Calculated properties

Formula	Space group	System	Method	Remark	Result
wurtzite GaN	P63mc	Al on Ga's site next to a vacancy of N, net spin 1 μB at charge +2 and 0 μB at charge +1	r2SCAN meta-GGA	one charge is never the lowest (negative U); the pair isn't bound at some charges; one charge would lose its carrier to a band; such barriers missed their lab check, and real ones can be far lower	classical electron capture barrier at charge +2 from the configuration coordinate diagram 0.70 eV; classical hole-capture energy barrier from the crossing of the configuration-coordinate curves, initial charge +1 0.24 eV
m-hafnium dioxide	-	hafnium–oxygen divacancy (VHf–VO), on the O site with 3 Hf neighbours at a mean 2.08 Å, net spin 0 μB at charge 0 and 1 μB at charge -1, in a metastable form at charge 0	HSE06 hybrid DFT	one charge is never the lowest (negative U); the carrier changes its orbital on the way; one vibration describes it poorly; the host also self-traps holes; such barriers missed their lab check, and real ones can be far lower	classical hole-capture energy barrier from the crossing of the configuration-coordinate curves, initial charge -1 0.51 eV
alpha-Al2O3	R-3c	Tc on Al's site, net spin 2 μB at charge 0 and 1 μB at charge -1	DD-r2SCAN	such barriers missed their lab check, and real ones can be far lower	classical electron capture barrier at charge 0 from the configuration coordinate diagram 1.39 eV; Marcus electron-capture barrier, q = 0 1.33 eV
α-quartz silicon dioxide	P3221	F atom occupying an O lattice site next to a Sn atom occupying a Si lattice site (FO–SnSi), net spin 1 μB at charge 0 and 0 μB at charge -1, in a metastable form at charge -1	HSE06 hybrid DFT	it has rearranged away from the named sites; such barriers missed their lab check, and real ones can be far lower	classical electron capture barrier at charge 0 from the configuration coordinate diagram 1.17 eV; Marcus electron-capture barrier, q = 0 0.68 eV; Marcus activation energy for hole capture by the defect in charge state -1 1.97 eV